Computed values

With EAM (force field), we obtain for B2 MgAg [Pm-3m] (+1.5% biaxial strain parallel to (111), zero out-of-plane strain) (remark: without LO-TO splitting) a top optical phonon of 233 cm⁻¹.